{"formula": "atomic Ti adsorbed on Si-terminated C49-TiSi2(021) (axes a < c < b)", "xc": "rev-vdW-DF2", "shortest Ti-Si distance (adsorbate Ti, surface Si) [angstrom]": 2.47, "nearest-neighbor distance from adsorbate Ti to surface Ti [angstrom]": 2.76}
{"formula": "TiCl3 adsorbed on the Si-terminated TiSi(210) surface (b < c < a)", "xc": "rev-vdW-DF2", "shortest Ti-Si distance (adsorbate Ti, surface Si) [angstrom]": 2.49, "nearest-neighbor distance from adsorbate Ti to surface Ti [angstrom]": 3.12, "shortest Cl-Ti distance (adsorbate Cl, surface Ti) [angstrom]": 2.47, "max. Ti-Cl bond length (adsorbate) [angstrom]": 2.35}